Within r²SCAN+U, tetragonal MoAcO₄ in No. 88 is found to have an absolute local spin moment on Mo including SOC of 0.46 μB.
Within r²SCAN, trigonal NpAlCdO₆ in No. 163 is found to have a nearest-neighbour bond length d(Al–O) of 1.91 Å, a nearest-neighbour bond length d(Np–O) of 2.02 Å and a nearest-neighbour bond length d(Cd–O) of 2.32 Å.
Within r²SCAN, orthorhombic Al₄Pd₂Rh in No. 65 is found to have a Rh 4d orbital occupancy per atom of 8.5, a DOS-weighted average of E − E_F over occupied Rh 4d states of -2.91 eV, a Pd 4d orbital occupancy per atom of 9.3, a DOS-weighted average of E − E_F over occupied Pd 4d states of -4.34 eV, an Al 3p orbital occupancy per atom of 2.1 and a DOS-weighted average of E − E_F over occupied Al 3p states of -3.87 eV.
Within r²SCAN+rVV10, SrTeSe3 in Pnma is found to have a calculated direct gap E_g^dir of 1.28 eV and a calculated band gap in the presence of spin-orbit coupling of 1.24 eV.
rhombohedral GaInAsP in No. 160 was studied in r²SCAN+rVV10, where its effective mass of conduction electrons within the a–b plane equals 0.065 m_e and its electron effective mass along the c axis equals 0.12 m_e.
orthorhombic RhSmGe in No. 62 was studied in r²SCAN, where its mean Bader atomic volume of samarium equals 18.1 Å^3, its mean Bader atomic volume of rhodium equals 21.0 Å^3 and its mean Bader atomic volume of germanium equals 19.1 Å^3.
Within r²SCAN, monoclinic Hf₂Te in No. 12 is found to have a nearest-neighbour bond length d(Hf–Te) of 2.90 Å and a distance between nearest hafnium atoms of 3.01 Å.
Within r²SCAN, hexagonal FeNbB₄ in No. 191 is found to have a 4d-projected local density of states at the Fermi level per eV per niobium atom of 0.35, a 3d-projected local density of states at the Fermi level per eV per iron atom of 0.86 and a 2p-projected local density of states at the Fermi level per eV per boron atom of 0.10.
triclinic Ti₃CaSr₂O₉ in No. 1 was studied in r²SCAN, where its Ti 3d orbital occupancy per atom equals 2.0, its occupied Ti 3d band center relative to the valence band maximum equals -3.19 eV, its O 2p orbital occupancy per atom equals 5.1 and its occupied O 2p band center relative to the valence band maximum equals -2.14 eV.
KAc2UO6 in Pnnm was studied in r²SCAN+U, where its absolute local spin moment on U including SOC equals 0.82 μB and its total spin magnetic moment with spin-orbit coupling equals 0.94 μB per formula unit.
Within r²SCAN, tetragonal Pt₂BaO₄ in No. 88 is found to have a 5d-projected local density of states at the Fermi level per eV per barium atom of 0.047, a 5d-projected local density of states at the Fermi level per eV per platinum atom of 0.93 and a 2p-projected local density of states at the Fermi level per eV per oxygen atom of 0.33.
monoclinic Sn₃Hf₂Sc₄C₃ in No. 15 was studied in r²SCAN, where its 3d-projected local density of states at the Fermi level per eV per scandium atom equals 0.44, its 5d-projected local density of states at the Fermi level per eV per hafnium atom equals 0.45, its 5s-projected local density of states at the Fermi level per eV per tin atom equals 0.026, its 5p-projected local density of states at the Fermi level per eV per tin atom equals 0.20 and its 2p-projected local density of states at the Fermi level per eV per carbon atom equals 0.035.
Within r²SCAN, sarabauite (CaSb₁₀O₁₀S₆) is found to have a mean Bader atomic volume of calcium of 11.7 Å^3, a mean Bader atomic volume of antimony of 23.2 Å^3, a mean Bader atomic volume of oxygen of 14.4 Å^3 and a mean Bader atomic volume of sulfur of 28.6 Å^3.
hexagonal InCa₃N₃ in No. 176 was studied in r²SCAN with spin–orbit coupling, where its VB spin splitting equals 0.00 meV, its coefficient α of the SOC-induced valence-band spin splitting equals 0.00 eV Å, its conduction-band spin splitting equals 0.00 meV and its CB spin-splitting coefficient α equals 0.00 eV Å.
monoclinic Ga₄Ag₈Mg in No. 12 was studied in r²SCAN, where its hyperbolic bandwidth equals 0.00 eV and its interband ε_2 averaged over 800–2500 nm equals 52.
V5Sb(PO4)6 in P1 was studied in r²SCAN+U, where its ΔE_f equals -2.4 eV/atom.
HoPd2Ge in Pnma was studied in r²SCAN, where its ρλ along the worst axis equals 47.7 ×10⁻¹⁶ Ω m².
Within HSE06, monoclinic CoY₄At₅ in No. 12 is found to have a calculated band-gap energy of 0.3 eV.
Within r²SCAN+rVV10, Cr2TiSe6 in C2/m is found to have a magnitude of the Ti quadrupole coupling constant of 16.2 MHz and a highest NQR transition frequency for Ti of 3.45 MHz.
Within r²SCAN, monoclinic TaZr₂La₃N₆ in No. 12 is found to have an electronic DOS at the Fermi energy of 0.30 per eV per atom.
Within r²SCAN+rVV10, monoclinic TiH₂Se₂ in No. 12 is found to have a distance between nearest hydrogen atoms of 0.75 Å and a nearest-neighbour bond length d(Ti–Se) of 2.55 Å.
Within r²SCAN, tetragonal Ga₃Pd₄Ba₂Si in No. 115 is found to have a Ba 5p orbital occupancy per atom of 5.9, a DOS-weighted average of E − E_F over occupied Ba 5p states of -13.29 eV, a Pd 4d orbital occupancy per atom of 9.3, a DOS-weighted average of E − E_F over occupied Pd 4d states of -3.29 eV, a Ga 4s orbital occupancy per atom of 1.4 and a DOS-weighted average of E − E_F over occupied Ga 4s states of -6.21 eV.
orthorhombic HgGdFrSe₃ in No. 63 was studied in r²SCAN+rVV10, where its magnetic moment equals 0.0 μB per atom.
triclinic C₂₂H₄₆N₆S₂ in No. 2 was studied in r²SCAN+rVV10 shifted to the HSE06 gap, where its optical absorption edge at 1 μm⁻¹ (direct transitions only) equals 5.23 eV, its calculated excess of the optical onset over the energy gap equals 0.04 eV, its optical absorption edge at 10 μm⁻¹ (direct transitions only) equals 5.42 eV, its absorption coefficient at 589 nm from direct transitions equals 0.00 per μm and its theoretical maximum power conversion efficiency of a 0.5 μm thick solar cell from direct absorption equals 0.0 %.